First-principles data

crystal  symmetry  method  magnetic moment [μB/atom]
demicheleite-(Br) (BiSBr)  Pnma  r2SCAN+D4  0.00